PBE predicts that PZT 50/50 (P4mm) has a unit cell dimension a of 5.672 Å and a length of lattice vector c of 4.434 Å.
PBEsol gives InCuGa2O4 (P-6m2) a unit cell dimension a of 2.982 Å and a length of lattice vector c of 12.23 Å.
PBE gives VMo4 (Fmmm) a unit cell dimension a of 3.136 Å, a unit-cell parameter b of 4.452 Å, a length of lattice vector c of 21.96 Å, a calculated density of 9.418 g/cm³, an average nearest-neighbor distance ⟨d_NN⟩ of 2.672 Å and a shortest nearest-neighbor distance of 2.638 Å.
PBEsol gives a nanosheet of HfSTe a unit cell dimension a of 3.728 Å, an average nearest-neighbor distance ⟨d_NN⟩ of 2.635 Å, a thickness d from the bottommost to the topmost atom of 3.206 Å and an average nearest-neighbor distance around Te (CN = 3) of 2.875 Å.
PBEsol predicts that B at the C position (site 1 of 4) in hafnium zirconium carbide (Hf2ZrC3) (P2/m) (16.7% B doping) has a unit cell dimension a of 5.709 Å, a unit-cell parameter b of 3.285 Å, a length of lattice vector c of 8.091 Å, an average distance from the dopant site to its 6 nearest neighbors of 2.370 Å and an atomic volume change ΔΩ/Ω_0 of 1.712 %.
r2SCAN gives Mg5ZnO6 (Cmmm) a unit cell dimension a of 4.210 Å, a unit-cell parameter b of 12.63 Å and a length of lattice vector c of 4.209 Å.
PBEsol predicts that Cl substituting for Se in ZnHgSSe (Pmm2) (under +3% of biaxial strain in the (001) plane ({001} on the underlying tetragonal axes), 25% Cl) has a unit cell dimension a of 4.137 Å, a unit-cell parameter b of 4.195 Å, a length of lattice vector c of 5.713 Å, an average distance from the dopant site to its 4 nearest neighbors of 2.745 Å and an atomic volume change ΔΩ/Ω_0 of 2.456 %.
PBE predicts that Mg at the Cu position in cuprite (copper(I) oxide) (6.25% Mg doping) has a unit cell dimension a of 4.337 Å, an average distance from the dopant site to its 2 nearest neighbors of 1.935 Å and an atomic volume change ΔΩ/Ω_0 of 1.944 %.
LDA gives Zn at the Li position in LiZrSiP (P4/nmm) (sublattice concentration 1/8) a unit cell dimension a of 3.543 Å, a length of lattice vector c of 9.559 Å, an average distance from the dopant site to its 8 nearest neighbors of 2.481 Å and an atomic volume change ΔΩ/Ω_0 of -0.056 %.
PBE+D3(BJ) predicts that Cl substituting for Se (site 3 of 3) in In2Ga2Se3Te (P3m1) (1 in 12) has a unit cell dimension a of 3.979 Å, a length of lattice vector c of 16.40 Å, an average distance from the dopant site to its 3 nearest neighbors of 2.718 Å and an atomic volume change ΔΩ/Ω_0 of 0.254 %.
PBE gives B at the C position (site 2 of 2) in Si2CGe (P3m1) (25% B doping) a unit cell dimension a of 3.483 Å, a length of lattice vector c of 12.07 Å, an average distance from the dopant site to its 4 nearest neighbors of 2.042 Å and an atomic volume change ΔΩ/Ω_0 of 1.552 %.
PBEsol gives a nanosheet of hafnium zirconium sulfide (Hf2ZrS6) a unit cell dimension a of 3.610 Å, a unit-cell parameter b of 9.531 Å, an average nearest-neighbor distance ⟨d_NN⟩ of 2.528 Å, a thickness d from the bottommost to the topmost atom of 2.898 Å and an average nearest-neighbor distance around S (CN = 3) of 2.535 Å.